First-principles data

Formula & System & Functional & Remark & Reactant adsorption energy (negative if bound) [eV] & Overall reaction energy (isolated reactants to isolated products) [eV] & net energy change from separated reactants to separated products at the best site located [eV] & Reaction energy before product desorption (relative to isolated reactants) [eV] & Desorption energy E$_{des}$ of the volatile product [eV] \\
\hline
α-cristobalite SiO$_2$(101) with 4.9 OCH$_3$ per 100 Å² & etch step (*O)3Si(OCH3) + HCl(g) → (*O)3SiCl + CH3OH(g) (HCl replacing OCH3), 1.63 nm² supercell & RPBE//r2SCAN+rVV10 & not checked against measurements & 0.07 & 0.17 & 0.02 & 0.30 & -0.13 \\